Calculated properties

HSE06 on r²SCAN geometries run on amorphous Ga-Zn-O with Ga:Zn = 2:1, Ga atom (neighbours O at 1.87, 1.91 and 1.94 Å; nearest metal Zn at 2.85 Å; 3.33 Å from the defect) with the most spin in its sphere at an O vacancy holding one H (charge 0; as H on metal; the missing O was bonded to 2 Ga and 2 Zn; nearest metals Zn at 1.9 Å, Ga at 2.0 Å, Zn at 2.4 Å, Ga at 2.4 Å and Zn at 3.4 Å) (remark: not checked against measurements; a learned potential made the glass; it may ionize in a larger cell; this method's Ga and In couplings were 30 to 70% too small in two measured radicals; the isotropic part lacks core polarization; this form is never the stable one in HSE06) finished: isotropic component of the ⁶⁹Ga hyperfine coupling tensor = 3005 MHz, ⁶⁹Ga hyperfine tensor eigenvalue closest to zero = 2948 MHz, intermediate-magnitude ⁶⁹Ga A-tensor principal component = 2949 MHz, ⁶⁹Ga hyperfine coupling Azz (largest-magnitude principal value) = 3117 MHz
HSE06 on r²SCAN geometries run on amorphous Ga-Zn oxide (Ga:Zn = 1:1), Ga atom (neighbours O at 1.83, 1.85, 1.85 and 1.92 Å; nearest metal Zn at 2.71 Å; 7.12 Å from the defect) at an O vacancy holding one H (charge 0; as H on metal; the missing O was bonded to 2 Ga and 1 Zn; nearest metals Ga at 1.9 Å, Ga at 2.0 Å, Zn at 3.4 Å, Ga at 3.7 Å and Ga at 3.7 Å) (remark: not checked against measurements; a learned potential made the glass; this method's Ga and In couplings were 30 to 70% too small in two measured radicals; the isotropic part lacks core polarization; this form is never the stable one in HSE06) finished: isotropic component of the ⁶⁹Ga hyperfine coupling tensor = 28.6 MHz, ⁶⁹Ga hyperfine tensor eigenvalue closest to zero = 26.9 MHz, intermediate-magnitude ⁶⁹Ga A-tensor principal component = 27.4 MHz, ⁶⁹Ga hyperfine coupling Azz (largest-magnitude principal value) = 31.6 MHz
r²SCAN run on amorphous indium gallium zinc oxide with an atomic ratio of In:Ga:Zn = 1:4:1, Ga atom (neighbours O at 1.91, 1.96 and 1.96 Å; H at 1.67 Å; nearest metal Ga at 2.64 Å; 1.67 Å from the defect) at an O vacancy with one H 2.2 Å away (charge 0; as H on metal; the missing O was bonded to 3 Ga; the metals nearest to the vacant site are Ga at 1.6 Å, Ga at 1.7 Å, Ga at 2.4 Å, Ga at 3.7 Å and Ga at 3.7 Å) (remark: not checked against measurements; a learned potential made the glass; this method's Ga and In couplings were 30 to 70% too small in two measured radicals; the isotropic part lacks core polarization; this form is never the stable one in HSE06) finished: isotropic component of the ⁶⁹Ga hyperfine coupling tensor = -147 MHz, ⁶⁹Ga hyperfine tensor eigenvalue closest to zero = -32.0 MHz, intermediate-magnitude ⁶⁹Ga A-tensor principal component = -205 MHz, ⁶⁹Ga hyperfine coupling Azz (largest-magnitude principal value) = -206 MHz
LAK on r²SCAN geometries run on amorphous Ga-Zn-O with Ga:Zn = 5:1, Ga atom (neighbours O at 1.79, 1.79 and 1.83 Å; nearest metal Ga at 2.73 Å; 1.98 Å from the defect) at an O vacancy with one H 2.2 Å away (charge 0; as H on metal; the missing O was bonded to 2 Ga and 1 Zn; the metals nearest to the vacant site are Ga at 1.8 Å, Ga at 2.0 Å, Zn at 2.4 Å, Ga at 3.1 Å and Ga at 3.1 Å) (remark: not checked against measurements; a learned potential made the glass; the isotropic part lacks core polarization; this form is never the stable one in HSE06) finished: isotropic component of the ⁶⁹Ga hyperfine coupling tensor = 495 MHz, ⁶⁹Ga hyperfine tensor eigenvalue closest to zero = 433 MHz, intermediate-magnitude ⁶⁹Ga A-tensor principal component = 436 MHz, ⁶⁹Ga hyperfine coupling Azz (largest-magnitude principal value) = 617 MHz
HSE06 on r²SCAN geometries run on a-InGaZnO4 obtained at a quenching rate of 3 K ps⁻¹, metal with the most spin at an O vacancy holding one H (charge 0; with one electron trapped on metals) (remark: not checked against measurements; a learned potential made the glass; this method's Ga and In couplings were 30 to 70% too small in two measured radicals; the isotropic part lacks core polarization; such forms are almost never the stable ones; most sites may ionize in a larger cell; some sites have a separate and much higher structure than the next lower charge's) finished: ⟨A_iso(⁶⁹Ga)⟩ over 7 sites where that is Ga = 1908 MHz, minimum isotropic hyperfine coupling constant of ⁶⁹Ga over 7 sites where that is Ga = 1200 MHz, highest isotropic hyperfine constant a_iso for ⁶⁹Ga of 7 sites where that is Ga = 4167 MHz, A_iso of ⁶⁹Ga, 1σ scatter over 7 sites where that is Ga = 1040 MHz